GAM run on orthorhombic Ru₂In₃Pb (Fmmm) finished: calculated bandgap energy = 0.00 eV
HISS run on PtNi₂, (010) slab, ~11 Å thick finished: calculated bandgap energy = 0.00 eV
hybrid DFT (HSE06) run on CsVS₃, (100) slab, thickness: approx. 10 Å, indexing: ordered cell finished: calculated bandgap energy = 0.23 eV
hybrid DFT (HSE06) run on hexagonal Ca₂PdAl₃ (P6₃/mmc) finished: calculated bandgap energy = 0.00 eV
hybrid DFT (HSE06) run on ThAsS (P4/nmm), (100) surface, 4.0 Å film finished: calculated bandgap energy = 0.00 eV
DFT (r2SCAN) run on monoclinic Zr₆N₅(110) slab (C2/m), film 13.9 angstroms in thickness finished: calculated bandgap energy = 0.00 eV
DFT-LDA run on HfTaSi (P4/nmm), (100) surface, 7.6 Å film finished: calculated bandgap energy = 0.00 eV
HISS run on monoclinic Ag₂MnCr₂S₆(010) slab (C2/m), film 15.4 angstroms in thickness finished: calculated bandgap energy = 1.10 eV
hybrid DFT (HSE06) run on cubic GdPd₄In (F4̄3m) finished: calculated bandgap energy = 0.00 eV
DFT-LDA run on tetragonal InAlSe₂ (I4/mcm) finished: calculated bandgap energy = 0.00 eV
DFT (r2SCAN) run on rhombohedral V₂S₃(101̄1) slab (R3̄c), film 4.6 angstroms in thickness finished: calculated bandgap energy = 0.27 eV
DFT (PBEsol) run on Ag5Cu4 (P31m), (10-10) surface, 12.4 Å film finished: calculated bandgap energy = 0.00 eV